Computed values

formula & system & theory & remark & lower limit of log10 of the uptake rate on Ru(0001) over that on ZrO2 (150 °C) & lower limit of log10 of the uptake rate on Ru(0001) over that on ZrO2 (250 °C) & lower limit of log10 of the uptake rate on Ru(0001) over that on ZrO2 (350 °C) & upper limit of log10 of the uptake rate on Ru(0001) over that on ZrO2 (150 °C) & upper limit of log10 of the uptake rate on Ru(0001) over that on ZrO2 (250 °C) & upper limit of log10 of the uptake rate on Ru(0001) over that on ZrO2 (350 °C) \\
\hline
pristine Ru(0001) against hydroxylated m-ZrO2(-111) carrying 4.5 μ-OH per nm² & initial uptake of tricarbonyl(1,3-cyclohexadiene)ruthenium with no inhibitor, precursor at 10 Pa & transition-state theory on rev-vdW-DF2//r²SCAN+rVV10 (no better than guessing on published processes) & this method missed its lab check on sticking probabilities; first steps on ideal surfaces, not a film's selectivity; the limits are for a further step that takes 1 s or no time; this approach missed its lab check on selectivity; uptake on Ru(0001) may be too high & 11.1 & 10.4 & 9.8 & 14.4 & 12.7 & 11.5 \\